According to r2SCAN+rVV10//rev-vdW-DF2, Al(N(CH3)2)Cl2(ad) dissociation to AlCl2(ad) + N(CH3)2(ad) over Al3Ti(110) (Al termination) (remark: this method puts whole depositions too far uphill) has a ΔE$_{rxn}$ (species adsorbed separately) of 0.37 eV. At the HSE06-D3(BJ)//r2SCAN+rVV10 level, the reaction O-H* + Ru(EtCp)(NC4H4) → O-Ru(NC4H4)* + EtCpH (Ru(EtCp)(NC4H4) = (ethylcyclopentadienyl)(pyrrolyl)ruthenium) on methylated amorphous SiO$_2$ with 2.8 Si-CH$_3$/nm² and 1.4 OH/nm² (model of SiOCH) (1.45 nm² of surface per supercell) (remark: not checked against measurements; one patch of a glass that a learned potential made; the slab may have a lower form) shows a reaction energy to the adsorbed products, relative to the separated reactants of 0.52 eV, a reaction energy between isolated reactants and isolated products of 2.28 eV and an energy required to desorb the gaseous product of 1.76 eV. According to rev-vdW-DF2//r2SCAN+rVV10, the reaction [C7H5O2]* + MoO2Cl2 → Cl* + [C7H5O2]MoO2Cl at a full inhibitor layer of benzoic acid (bound by PhCOOH + NH2* → C7H5O2* + NH3; 4.3 per nm²), less one molecule per cell, on amorphous Si3N4 with 4.3 NH2 and 4.3 NH per nm² (1.16 nm² cell) (remark: not checked against measurements; its edge-sharing tetrahedra may be unusually reactive; one patch of a glass that a learned potential made; the slab has a lower form) has a reaction energy between isolated reactants and isolated products of 0.48 eV. According to optB88-vdW//rev-vdW-DF2, CHCHCHC(ads) → CHCHC(ads) + CH(ads) on HfSi(210) (Si termination, cell axes b < c < a) (remark: not checked against measurements) has a ΔE$_{rxn}$ (species adsorbed separately) of 0.21 eV. According to RPBE//rev-vdW-DF2, the reaction Rh(acac)* + H* → Rh* + Hacac* on Rh(211) (Hacac: acetylacetone (enol), acac: acetylacetonate) (remark: this method puts whole depositions too far uphill) has a ΔE$_{rxn}$ (species adsorbed separately) of 0.16 eV. According to rev-vdW-DF2//r2SCAN+rVV10, the reaction HfCpCl3 → Hf(C5H5)Cl2* + Cl* (HfCpCl3 = trichloro(cyclopentadienyl)hafnium) at a full inhibitor layer of acetylacetone (enol) (bound by Hacac → C5H7O2* + ½ H2; 2.7 per nm²) on clean Cu(111) surface (1.48 nm² of surface per supercell) (remark: not checked against measurements; the inhibitors move aside, over an unknown barrier) has a reaction energy to the adsorbed products, relative to the separated reactants of 0.09 eV. According to r2SCAN+rVV10, the etch step (*Si)SiH3 + H(g) → *Si• + SiH4(g) (H• breaking the last Si-Si back bond; once the site has reacted with 2 H2) on Si(100)-(2×1):H with one H on each dimer atom (periodic surface cell, 1.18 nm² in area) (remark: not checked against measurements) has a ΔE (separated reactants → separated products) of -1.41 eV, a reaction energy before product desorption, relative to the separated reactants of -1.66 eV and a ΔE$_{des}$ of the gaseous product of 0.25 eV. According to r2SCAN+rVV10//rev-vdW-DF2, the reaction Ta((CH3)3CN)(N(CH3)2)3* → Ta((CH3)3CN)(N(CH3)2)2* + N(CH3)2* on N-terminated ε-TaN(10-11) (remark: this method puts whole depositions too far uphill) has a ΔE$_{rxn}$ (species adsorbed separately) of -2.07 eV. At the optB88-vdW//rev-vdW-DF2 level, IrAl(110), Al/Ir-terminated: cyclo[C(CHCH$_2$)CHCHCHCH]* → cyclo[C(CCH$_2$)CHCHCHCH]* + H* (remark: not checked against measurements) shows a ΔE$_{rxn}$ (species adsorbed separately) of 0.51 eV. At the rev-vdW-DF2//r2SCAN+rVV10 level, the reaction [S]* + SiH(NMe2)3 → NMe2* + [S]SiH(NMe2)2* (SiH(NMe2)3 = tris(dimethylamino)silane) at a full inhibitor layer of butanethiol (bound by BuSH → C4H9* + S* + ½ H2; 2.7 per nm²) on clean W(110) surface (1.48 nm² of surface per supercell) (remark: not checked against measurements) shows a reaction energy to the adsorbed products, relative to the separated reactants of 1.02 eV. At the rev-vdW-DF2 level, the reaction WBr5* + H* → WBr4* + HBr* on Si-terminated tetragonal WSi2(112) (remark: this method puts whole depositions too far uphill; the surface itself rearranges) shows a ΔE$_{rxn}$ (species adsorbed separately) of 1.24 eV. At the RPBE//r2SCAN+rVV10 level, the etch step F2(g) → F (on 1 Hf and 1 O) + F (on 2 Hf) (F2 breaking its F-F bond) on clean (001) facet of m-HfO$_2$ (periodic surface cell, 1.06 nm² in area) (remark: not checked against measurements; the surface is metastable, as it has a lower form) shows a ΔE from the separated reactants to the product of -2.94 eV. At the optB88-vdW//r2SCAN+rVV10 level, the reaction [C4H9O3P]H* + HfCp(NMe2)3 → [C4H9O3P]Hf(C5H5)(NMe2)2* + HNMe2 (HfCp(NMe2)3 = (cyclopentadienyl)tris(dimethylamido)hafnium) at a full inhibitor layer of butylphosphonic acid (bound by BuPO3H2 → PC4H10O3* + ½ H2; 5.7 per nm²), less one molecule per cell, on clean Ru(0001) surface (1.57 nm² of surface per supercell) (remark: not checked against measurements; a spectator ligand has slipped on or left its metal; the reference layer relaxed to a lower form) shows a reaction energy to the adsorbed products, relative to the separated reactants of 1.25 eV. According to optB88-vdW//rev-vdW-DF2, CH$_3$CH(CH$_3$)OH(a) → CH$_3$CH(CH$_3$)O(a) + H(a) on the Ir(111) facet (remark: not checked against measurements) has a ΔE$_{rxn}$ (species adsorbed separately) of 0.05 eV. According to r2SCAN+rVV10//rev-vdW-DF2, the reaction Al(Me-amd)(C2H5)* → Al(Me-amd)* + C2H5* on Al-terminated θ-CuAl2(001) (Me-amd: N,N'-dimethylacetamidinate) (remark: this method puts whole depositions too far uphill) has a ΔE$_{rxn}$ (species adsorbed separately) of 0.38 eV. According to rev-vdW-DF2, the reaction MoCl2* → MoCl* + Cl* on Si-terminated hexagonal MoSi2(10-11) (remark: this method puts whole depositions too far uphill; a bond is so stretched that an adsorbate may be little more than its pieces) has a ΔE$_{rxn}$ (species adsorbed separately) of -0.35 eV. According to RPBE//rev-vdW-DF2, the dissociation step COH(ad) → OH(ad) + C(ad) on RhSi(011) with silicon termination (MnP-type unit cell with b < a < c) (remark: not checked against measurements) has a ΔE$_{rxn}$ (species adsorbed separately) of -0.93 eV. According to optB88-vdW//rev-vdW-DF2, dissociation of adsorbed MoOCl$_2$ into MoOCl* and Cl* on Si-terminated Mo$_5$Si$_3$(110) (remark: this method puts whole depositions too far uphill) has a ΔE$_{rxn}$ (species adsorbed separately) of -0.17 eV. According to r2SCAN+rVV10, the etch step HBr(g) → Br (on 2 Zn) + H (on 1 O) (HBr splitting its H-Br bond, starting over Ga and O) on bare amorphous InGaZnO4 (1.16 nm² cell) (remark: not checked against measurements; one patch of a glass that a learned potential made) has a ΔE from the separated reactants to the product of -2.82 eV. According to rev-vdW-DF2, MoOCl$_2$(a) → MoCl$_2$(a) + O(a) on the Mo(111) facet (remark: this method puts whole depositions too far uphill) has a ΔE$_{rxn}$ (species adsorbed separately) of 0.01 eV. At the ωB97M-V//r2SCAN+rVV10 level, the reaction Hf(NEtMe)4 → Hf(NEtMe)3* + NEtMe* (dissociative adsorption) on bare ZrO$_2$(-111) in the monoclinic phase (slab model with a 1.33 nm² lateral cell) (remark: not checked against measurements) shows a ΔE$_{rxn}$ from the separated reactants to the product of -3.24 eV and an energy of the product at the best site found, relative to the separated reactants of -4.23 eV. At the RPBE//rev-vdW-DF2 level, breakdown of CH$_3$NH$_2$ already adsorbed on cobalt (0001) into CH$_3$* and NH$_2$* (remark: not checked against measurements) shows a ΔE$_{rxn}$ (species adsorbed separately) of 0.15 eV. At the RPBE//rev-vdW-DF2 level, the reaction Mo((CH3)3CNH)(NH)* → Mo((CH3)3CNH)N* + H* on Mo/N-terminated β-Mo2N(001) (remark: this method puts whole depositions too far uphill) shows a ΔE$_{rxn}$ (species adsorbed separately) of 0.17 eV. According to rev-vdW-DF2, the reaction SiH2SiH2* → 2 SiH2* on Si-terminated C49-TiSi2(021) (axes a < c < b) (remark: not checked against measurements) has a ΔE$_{rxn}$ (species adsorbed separately) of 0.49 eV.